Simulation summary

Task: estimate the r2SCAN result for the 119Sn Mössbauer spectrum of monoclinic CaNi2Sn3 (space group C2/m).
Answer: mean IS (vs. CaSnO3 or SnO2) 1.88 mm/s

Q: What does r2SCAN+rVV10 give for the 119Sn Mössbauer spectrum of orthorhombic Sn3TeS2 (space group Immm)?
A: The mean IS (vs. CaSnO3 or SnO2) is 3.68 mm/s.

Task: estimate the r2SCAN result for the 119Sn Mössbauer spectrum of cubic Ag3Sn5P6 (space group I-43m).
Answer: mean IS (vs. CaSnO3 or SnO2) 2.03 mm/s

Task: estimate the r2SCAN result for the 119Sn Mössbauer spectrum of tetragonal BaNiAuSn2 (space group P4/nmm).
Answer: mean IS (vs. CaSnO3 or SnO2) 1.97 mm/s

Q: What does r2SCAN give for the 119Sn Mössbauer spectrum of orthorhombic CaAg6Sn6 (space group Immm)?
A: The mean IS (vs. CaSnO3 or SnO2) is 2.44 mm/s.

Q: What does r2SCAN give for the 119Sn Mössbauer spectrum of orthorhombic Sr2Ir3Sn5 (space group Ibam)?
A: The mean IS (vs. CaSnO3 or SnO2) is 1.79 mm/s.

Task: estimate the r2SCAN result for the 119Sn Mössbauer spectrum of monoclinic MgRhSn3 (space group C2/m).
Answer: mean IS (vs. CaSnO3 or SnO2) 2.22 mm/s

Q: What does r2SCAN give for the 119Sn Mössbauer spectrum of tetragonal Sr2PdZn3Sn4 (space group P-4m2)?
A: The mean IS (vs. CaSnO3 or SnO2) is 2.04 mm/s.

Task: estimate the r2SCAN result for the 119Sn Mössbauer spectrum of tetragonal Pd12AgSn3 (space group P4/mmm).
Answer: mean IS (vs. CaSnO3 or SnO2) 1.63 mm/s

Task: estimate the r2SCAN result for the 119Sn Mössbauer spectrum of orthorhombic LaRh2Sn4 (space group Pnma).
Answer: mean IS (vs. CaSnO3 or SnO2) 1.90 mm/s

Q: What does r2SCAN give for the 119Sn Mössbauer spectrum of orthorhombic Cs3AuSn4 (space group Pmmn)?
A: The mean IS (vs. CaSnO3 or SnO2) is 2.31 mm/s.

Task: estimate the r2SCAN result for the 119Sn Mössbauer spectrum of Sc11Ir4Sn9 (space group Cmmm).
Answer: mean IS (vs. CaSnO3 or SnO2) 1.87 mm/s

Task: estimate the r2SCAN+rVV10 result for the 119Sn Mössbauer spectrum of orthorhombic Rb6Sn2S7 (space group P2_12_12_1).
Answer: mean IS (vs. CaSnO3 or SnO2) 1.26 mm/s

Task: estimate the r2SCAN result for the 119Sn Mössbauer spectrum of rhombohedral AuZn2Sn4 (space group R-3m).
Answer: mean IS (vs. CaSnO3 or SnO2) 2.54 mm/s

Q: What does r2SCAN give for the 119Sn Mössbauer spectrum of monoclinic LaMg3Sn2 (space group C2/m)?
A: The mean IS (vs. CaSnO3 or SnO2) is 1.96 mm/s.

Q: What does r2SCAN+rVV10 give for the 119Sn Mössbauer spectrum of Ba2Sn3Sb6 (space group Pnma)?
A: The mean IS (vs. CaSnO3 or SnO2) is 2.47 mm/s.